(111) surface of silicon with every outermost atom terminated by a single hydrogen atom, etch step (*Si)SiHF2 + H2O(g) → *SiH + SiHF2(OH)(g) (H2O breaking the last Si-Si back bond), 1.15 nm² cell / r²SCAN+rVV10 / out-of-plane dipole change per cell at the transition state (relative to the surface before reaction, positive outwards): 0.33 e Å / Hirshfeld atomic charge q(O) of the reacting atom at the TS: -0.13 e / Hirshfeld atomic charge q(H) of the reacting atom at the TS: 0.09 e / Δμ per cell along the outward normal (final minus initial surface, any gaseous product removed): 0.16 e Å